First-principles data

According to DFT-PBEsol, B-steps, running along a close-packed direction with triangular microfacets, on the (111) surface of CoSi2 (cobalt disilicide) (fluorite structure, unreconstructed, terraces terminated by a complete Si-Co-Si trilayer, single-layer step, from vicinal (221) with terrace width 10.8 Å, third most stable edge termination in PBEsol at mid-range chemical potentials, lowest-coordinated atom 4-fold Co, Si deficit of 1 per period relative to bulk plus terraces, for the 7-fold coordinated Si atom (2.76 Å cutoff)) has an outward relaxation perpendicular to the vicinal surface relative to the bulk-terminated position of -0.06 Å and an average relative bond-length change Δd/d_bulk of 0.7 %. According to DFT (r2SCAN), the (100) surface plane of RuAl (ruthenium aluminide) in Pm-3m, No. 221 (Al termination, Ru site 1.22 Å deeper than the outermost atom, 17.9 Å slab with Ru-terminated back face, cleaved at a 1.49 Å interplanar gap, geometry optimized with 1×1 periodicity) (remark: r2SCAN probably overstates the clean faces' magnetism) has an out-of-plane displacement Δz from the bulk site (positive outward) of 0.05 Å, an in-plane shift Δr_∥ from the bulk lattice site of 0.00 Å, a Bader charge of -2.61 e, a shortest Ru-Al interatomic distance of 2.437 Å and a local magnetic moment of 0.00 μB. At the DFT-PBEsol level, the step edge parallel to [011] between (100) terraces of Cu (copper) in Fm-3m, No. 225 (7-fold coordinated Cu atom (neighbors within 3.03 Å) on the stepped (3 -1 1) surface with 3.8 Å wide terraces and unreconstructed single-layer steps) shows an outward relaxation perpendicular to the vicinal surface relative to the bulk-terminated position of -0.11 Å, an average relative bond-length change Δd/d_bulk of -2.0 % and an occupied d-band center relative to the Fermi level of -2.40 eV. According to DFT-PBEsol, the step edge parallel to [-12-10] between (10-10) terraces of Ru (ruthenium) in P63/mmc, No. 194 ((20-21) vicinal slab, no reconstruction, step height 1 layer, terrace width 8.5 Å, short first interlayer spacing on the terrace, second-lowest-energy step-edge termination (PBEsol), minimum coordination number 6 at Ru, evaluated at the Ru site of coordination number 6 within 3.15 Å) has an outward relaxation perpendicular to the vicinal surface relative to the bulk-terminated position of -0.23 Å, an average relative bond-length change Δd/d_bulk of -4.0 % and an occupied d-band center relative to the Fermi level of -2.45 eV. At the DFT-PBEsol level, the step edge parallel to [1-10] between (110) terraces of NiAl (nickel monoaluminide) in Pm-3m, No. 221 (single-height unreconstructed steps separated by 11.4 Å terraces on (4 4 -1), edge termination ranked second in stability by PBEsol at the centre of the chemical potential window, lowest coordination number 7 on Ni, 0.5 Al atoms missing per period with respect to bulk and terraces, evaluated at the Al site having 11 neighbours out to 2.98 Å) shows an outward relaxation perpendicular to the vicinal surface relative to the bulk-terminated position of 0.16 Å and an average relative bond-length change Δd/d_bulk of 1.4 %. According to DFT-PBEsol, the step along [1-10] on the (110) surface of Mo in Im-3m (unreconstructed, one layer high, from the vicinal (9 9 -2) surface with terraces 14.1 Å wide, for the Mo atom with 7 neighbours within 3.25 Å) has an outward relaxation perpendicular to the vicinal surface relative to the bulk-terminated position of -0.21 Å, an average relative bond-length change Δd/d_bulk of -4.2 % and an occupied d-band center relative to the Fermi level of -2.08 eV. According to DFT (r2SCAN), the (111) surface plane of NiSi2 (nickel disilicide) in Fm-3m, No. 225 (fluorite-type structure, 15.5 Å slab, relaxed in the 1×1 cell, cut between atomic planes 1.55 Å apart, with Si outermost on both sides, for the Si atom 1.42 Å below the outermost atom) has an out-of-plane displacement Δz from the bulk site (positive outward) of 0.04 Å, an in-plane shift Δr_∥ from the bulk lattice site of 0.00 Å, a Bader charge of 0.52 e and a shortest Si-Ni interatomic distance of 2.308 Å. At the DFT-PBEsol level, the step edge parallel to [1-11] between (110) terraces of MoSi2 (molybdenum disilicide) (C11b structure, unreconstructed, one layer high, from the vicinal (3 2 -1) surface with terraces 9.8 Å wide, third lowest-energy edge termination in PBEsol at midway chemical potentials, whose least coordinated atom is Mo with 5 neighbours, with 1 fewer Si atom per period than the crystal and its terraces would have, for the Si atom with 9 neighbours within 3.13 Å) shows an outward relaxation perpendicular to the vicinal surface relative to the bulk-terminated position of 0.08 Å and an average relative bond-length change Δd/d_bulk of 0.1 %.